Rh(EtCp)(chd) adsorbed on Rh(211), chd: 1,3-cyclohexadiene
functional: detailed balance with unit sticking on r²SCAN+rVV10//rev-vdW-DF2
remark: the same calculation in rev-vdW-DF2 missed its lab check on binding energies; the slab's lower magnetic state isn't used
log10 of the desorption rate constant in s⁻¹ (200 °C): -27.3
log10 of the desorption rate constant in s⁻¹ (300 °C): -19.2
log10 of the desorption rate constant in s⁻¹ (400 °C): -13.6

C₂H₆ adsorbed on the Al/Rh-terminated RhAl(110) surface
functional: detailed balance with unit sticking on optB88-vdW//rev-vdW-DF2
remark: the same calculation in rev-vdW-DF2 missed its lab check on binding energies
log10 of the desorption rate constant in s⁻¹ (200 °C): 11.4
log10 of the desorption rate constant in s⁻¹ (300 °C): 11.7
log10 of the desorption rate constant in s⁻¹ (400 °C): 12.0

HCHO adsorbed on Si-terminated C54-TiSi2(111)
functional: detailed balance with unit sticking on optB88-vdW//rev-vdW-DF2
remark: the same calculation in rev-vdW-DF2 missed its lab check on binding energies
log10 of the desorption rate constant in s⁻¹ (200 °C): 2.1
log10 of the desorption rate constant in s⁻¹ (300 °C): 4.7
log10 of the desorption rate constant in s⁻¹ (400 °C): 6.5

BH₂N(C(CH₃)(NCH₃))(CH₃) adsorbed on the Ru(10-11) surface
functional: detailed balance with unit sticking on rev-vdW-DF2
remark: this method missed its lab check on binding energies
log10 of the desorption rate constant in s⁻¹ (200 °C): -20.2
log10 of the desorption rate constant in s⁻¹ (300 °C): -13.1
log10 of the desorption rate constant in s⁻¹ (400 °C): -8.1

Mo(110) with adsorbed AlI
functional: detailed balance with unit sticking on r²SCAN+rVV10//rev-vdW-DF2
remark: the same calculation in rev-vdW-DF2 missed its lab check on binding energies
log10 of the desorption rate constant in s⁻¹ (200 °C): -22.2
log10 of the desorption rate constant in s⁻¹ (300 °C): -15.6
log10 of the desorption rate constant in s⁻¹ (400 °C): -10.9

Al(CH3)ClI adsorbed on Al-terminated Al3Ta(110)
functional: detailed balance with unit sticking on r²SCAN+rVV10//rev-vdW-DF2
remark: the same calculation in rev-vdW-DF2 missed its lab check on binding energies
log10 of the desorption rate constant in s⁻¹ (200 °C): -5.3
log10 of the desorption rate constant in s⁻¹ (300 °C): -1.3
log10 of the desorption rate constant in s⁻¹ (400 °C): 1.4

atomic Cl adsorbed on Ru/Si-terminated CsCl-type RuSi(110)
functional: detailed balance with unit sticking on optB88-vdW//rev-vdW-DF2
remark: the same calculation in rev-vdW-DF2 missed its lab check on binding energies
log10 of the desorption rate constant in s⁻¹ (200 °C): -17.5
log10 of the desorption rate constant in s⁻¹ (300 °C): -12.0
log10 of the desorption rate constant in s⁻¹ (400 °C): -8.2

CO adsorbed on the Al-terminated RuAl(100) surface
functional: detailed balance with unit sticking on r²SCAN+rVV10//rev-vdW-DF2
remark: the same calculation in rev-vdW-DF2 missed its lab check on binding energies
log10 of the desorption rate constant in s⁻¹ (200 °C): 6.7
log10 of the desorption rate constant in s⁻¹ (300 °C): 8.2
log10 of the desorption rate constant in s⁻¹ (400 °C): 9.1

EtCpH adsorbed on Ni/Si-terminated NiSi(010) (axes b < a < c), EtCpH: 1-ethylcyclopentadiene
functional: detailed balance with unit sticking on RPBE//rev-vdW-DF2
remark: the same calculation in rev-vdW-DF2 missed its lab check on binding energies
log10 of the desorption rate constant in s⁻¹ (200 °C): 10.6
log10 of the desorption rate constant in s⁻¹ (300 °C): 12.1
log10 of the desorption rate constant in s⁻¹ (400 °C): 13.2

CH3CH(CH3)NCH2 adsorbed on Ni(111)
functional: detailed balance with unit sticking on r²SCAN+rVV10//rev-vdW-DF2
remark: the same calculation in rev-vdW-DF2 missed its lab check on binding energies
log10 of the desorption rate constant in s⁻¹ (200 °C): 0.7
log10 of the desorption rate constant in s⁻¹ (300 °C): 3.7
log10 of the desorption rate constant in s⁻¹ (400 °C): 5.8

CH₃NCCH₂ adsorbed on the Al/Ni-terminated NiAl(110) surface
functional: detailed balance with unit sticking on r²SCAN+rVV10//rev-vdW-DF2
remark: the same calculation in rev-vdW-DF2 missed its lab check on binding energies
log10 of the desorption rate constant in s⁻¹ (200 °C): -3.9
log10 of the desorption rate constant in s⁻¹ (300 °C): 0.1
log10 of the desorption rate constant in s⁻¹ (400 °C): 2.8

AlCpCl2 adsorbed on Al-terminated Al3Ti(110)
functional: detailed balance with unit sticking on optB88-vdW//rev-vdW-DF2
remark: the same calculation in rev-vdW-DF2 missed its lab check on binding energies
log10 of the desorption rate constant in s⁻¹ (200 °C): -4.9
log10 of the desorption rate constant in s⁻¹ (300 °C): -1.0
log10 of the desorption rate constant in s⁻¹ (400 °C): 1.7

Co(0001) with adsorbed CH₄
functional: detailed balance with unit sticking on optB88-vdW//rev-vdW-DF2
remark: the same calculation in rev-vdW-DF2 missed its lab check on binding energies
log10 of the desorption rate constant in s⁻¹ (200 °C): 11.0
log10 of the desorption rate constant in s⁻¹ (300 °C): 11.1
log10 of the desorption rate constant in s⁻¹ (400 °C): 11.2

CpH adsorbed on Si-terminated tetragonal MoSi2(112)
functional: detailed balance with unit sticking on RPBE//rev-vdW-DF2
remark: the same calculation in rev-vdW-DF2 missed its lab check on binding energies
log10 of the desorption rate constant in s⁻¹ (200 °C): 10.2
log10 of the desorption rate constant in s⁻¹ (300 °C): 11.6
log10 of the desorption rate constant in s⁻¹ (400 °C): 12.5

Ir(111) with adsorbed BCl₃
functional: detailed balance with unit sticking on r²SCAN+rVV10//rev-vdW-DF2
remark: the same calculation in rev-vdW-DF2 missed its lab check on binding energies
log10 of the desorption rate constant in s⁻¹ (200 °C): 0.4
log10 of the desorption rate constant in s⁻¹ (300 °C): 3.2
log10 of the desorption rate constant in s⁻¹ (400 °C): 5.1

CpH adsorbed on Ni-terminated δ-Ni2Si(100) (axes b < a < c)
functional: detailed balance with unit sticking on r²SCAN+rVV10//rev-vdW-DF2
remark: the same calculation in rev-vdW-DF2 missed its lab check on binding energies
log10 of the desorption rate constant in s⁻¹ (200 °C): -7.1
log10 of the desorption rate constant in s⁻¹ (300 °C): -2.7
log10 of the desorption rate constant in s⁻¹ (400 °C): 0.3